| formula | space group | case | theory | result |
|---|---|---|---|---|
| Ga6N8SiZn | Pm | - | MACE-MPA-0+D3(BJ) (machine-learned potential) | formation energy per atom -0.67 eV/atom |
| N2OSi2 | Cmc21 | uniaxial strain ε = +1% along [100] | SCAN | reciprocal of the direction-averaged inverse hole effective mass 2.148 m_0 |
| AlGa2O6Sc | R3 | +3% equibiaxial strain in (0001) | DFT (PBE) | computed minimum direct band gap 3.082 eV |
| MoReS3Se | P3m1 | - | PBE+D3(BJ) | volume 17.5 Å³ per atom |